Computed values

[r2SCAN + spin-orbit coupling] Ag2HgGeTe2Se2 in #5, CB electrons (remark: The undoped crystal's own electrons and holes change the coefficient by 10 μV/K or more up to 10¹⁸ per cm³ at 600 K and up to 10¹⁹ at 900 K, and the second set's often at heavier doping and lower temperature too. Those values hang on the gap, and on giving electrons and holes the same relaxation time. r2SCAN usually makes a gap too narrow. HSE06 gives these bands a gap of 0.46 eV): Seebeck coefficient at 600 K and a carrier concentration of 1e+18 cm⁻³ = -146 μV/K, Seebeck coefficient at 600 K and a carrier concentration of 1e+19 cm⁻³ = -166 μV/K, Seebeck coefficient at 600 K and a carrier concentration of 1e+20 cm⁻³ = -117 μV/K
[r2SCAN] Ca5V3O12F in #2: mean force-constant self-term for Ca = 111 N/m, mean force-constant self-term for V = 844 N/m, mean force-constant self-term for O = 241 N/m, mean force-constant self-term for F = 65 N/m
[r2SCAN+U+rVV10] MoF5 in #12: gravimetric heat capacity at constant volume (298 K) = 0.628 J g⁻¹ K⁻¹
[PBEsol + spin-orbit coupling] Pt7Sb in #225: superconducting energy gap = 0.068 meV, London magnetic penetration depth = 74 nm, ξ = 490 nm, γ (with electron-phonon mass enhancement) = 31 mJ/(K² mol of formula units), spin-summed Fermi-level DOS = 1.13 per eV per atom, plasma frequency ωp = 3.2 eV